{"formula": "CoVO3", "sg": "P-1", "xc": "r2SCAN+U", "elastic constant (C45) [GPa]": 2.5, "elastic constant (C46) [GPa]": -0.5, "elastic constant (C56) [GPa]": -4.7}
{"formula": "ScZn4", "sg": "I4/mmm", "xc": "r2SCAN", "width of hyperbolic range [eV]": 0.00, "mean interband ε2 from 800 to 2500 nm": 26}